First-principles data

Sc6CoSb2 in P-62m, No. 189 | r2SCAN+rVV10 | G-modulus 48 GPa | modulus of elasticity in tension 119 GPa
ordered ZnSe0.25S0.75 in R3m, No. 160 | MPB, on r2SCAN with the gap of HSE06 | min. pitch of two adjacent waveguides operating at 532 nm 638 nm
CuGaTeSe in I212121, No. 24, temperature: 300 | Boltzmann equation in PET-MAD, on a structure that the potential relaxed and DFT didn't | directionally averaged lattice contribution to the thermal conductivity at 300 K (MLFF + BTE) 7.18 W/m-K | lattice contribution to the thermal conductivity at 300 K, maximum over all directions (Boltzmann transport, machine-learnt potential) 7.37 W/m-K | lowest principal lattice thermal conductivity (LTC) at 300 K from a phonon BTE calculation with a machine learning potential (MLP) 7.00 W/m-K | max-to-min anisotropy ratio of the phonon thermal conductivity at 300 K from BTE calculations with a machine-learned force field 1.05 | MLIP-BTE average κ_lat at 300 K with no isotope scattering 7.26 W/m-K | MLIP-BTE average phonon linewidth normalized by frequency at 300 K 1.53 %
Ba2LaPt in P4/nmm, No. 129, (001) surface | r2SCAN+rVV10 | surface energy 0.40 J m-2
Y2SeO6 in P212121, No. 19 | Boltzmann equation in r2SCAN | wave-like tunneling fraction of the lattice thermal conductivity at 300 K from the Boltzmann transport equation with r2SCAN 7.48 % | ratio of maximum to minimum directional lattice thermal conductivity at 300 K from the Boltzmann transport equation with the r2SCAN functional 1.04 | lowest directional κL at 300 K (r2SCAN) 4.96 W/m-K | mean fractional phonon linewidth at T = 300 K from r²SCAN Boltzmann transport calculations 1.46 % | average lattice thermal conductivity at 300 K from the Boltzmann transport equation with r2SCAN 5.06 W/m-K
Ti2FeRu2Rh3B2 in Pbam | DFT-r2SCAN | bulk elastic modulus 249 GPa
Ba2Zn3As2O2 in I4/mmm, No. 139 | DFT-r2SCAN | volume per atom 19.2 Å3/atom
ordered HgTe0.25Se0.5S0.25 in I-42m, No. 121 | r2SCAN+rVV10 | density ρ 7.90 g/cm³ | energy relative to the most stable decomposition products 30 meV per atom | energy of cohesion 1.94 eV atom⁻¹ | density of states at the Fermi energy 0.01 per eV per atom
SiS2 in P42/nmc, No. 137 | DD-r2SCANH | smallest vertical gap relative to the band gap Eg, both from DD-r2SCANH 0.40 eV
Y2ZnO4 in Fd-3m, No. 227, (311) surface | DFT-r2SCAN | surface energy 1.03 J m-2
Li4NpO5 in I4/m, temperature: 300 | DFT-PBEsol (remark: without scattering by spins) | largest eigenvalue of the κl tensor at 300 K (Peierls–Boltzmann equation, DFT-PBEsol) 4.12 W/m-K | orientation-averaged κph at 300 K with all elements monoisotopic, from PBEsol Boltzmann transport 3.81 W/m-K | lattice thermal conductivity along the a axis at 300 K from the Boltzmann transport equation with the PBEsol functional 3.63 W/m-K | κph,b (300 K, PBEsol BTE) 3.63 W/m-K | c-axis lattice thermal conductivity at 300 K (BTE, PBEsol) 4.12 W/m-K
SrIr3B2 in P6/mmm, No. 191 | DFT-r2SCAN | E_f -0.57 eV atom⁻¹
CuZn3InS5 in C2221 | DFT-r2SCAN | E_f -0.84 eV atom⁻¹
Cu2O3 in R-3c, No. 167 | r2SCAN+U | E_f -0.48 eV atom⁻¹
La3Rh4P4 in Immm, No. 71 | DFT-r2SCAN | G-modulus 67 GPa | modulus of elasticity in tension 173 GPa
CuInTeS in I212121 | DFT-HSE06 | theoretical direct gap Eg^dir 0.92 eV | density ρ 5.44 g/cm³ | energy relative to the most stable decomposition products 48 meV per atom
MnGe2 in I4/mcm, No. 140, (112) surface | DFT-r2SCAN | surface energy 1.01 J m-2
Mg2InPN4 in Pmn21, No. 31 | DFT-r2SCAN | lattice thermal conductivity along the a axis at 300 K from the Boltzmann transport equation with r2SCAN 33.42 W/m-K | κph(300 K) parallel to b from the Peierls–Boltzmann equation at the r²SCAN level 25.26 W/m-K | lattice contribution to the c-axis thermal conductivity at 300 K from Boltzmann transport theory at the r2SCAN level 32.06 W/m-K | phonon mean-free-path at a normalised accumulated thermal conductivity of 0.5 at 300 K (Peierls–Boltzmann equation, r²SCAN) 355.5 nm | r2SCAN-BTE orientationally averaged lattice thermal conductivity at 300 K in the isotopically pure limit 30.79 W/m-K | four-phonon scattering fraction for heat-carrying modes at 300 K from the Boltzmann transport equation with r2SCAN 2.2 %
PbSb2Te4 in R-3m | r2SCAN+rVV10 | bulk elastic modulus 33 GPa
Ba6Ag2Zn in Fmmm, No. 69, (010) surface | DFT-r2SCAN | surface energy 0.31 J m-2
Zn2MoO4(TeO3) in P21, No. 4 | DFT-HSE06 | magnetization M 0.00 μB/atom
Mg7Pt2Au2 in I4/mmm, No. 139, (001) surface | DFT-r2SCAN | electron work function 2.92 eV
Y3RuGe2 in Pnma, No. 62, (101) surface | DFT-r2SCAN | surface energy 0.98 J m-2
SrIn2As2 in P63/mmc, No. 194, (10-11) surface | DFT-r2SCAN | surface energy 0.73 J m-2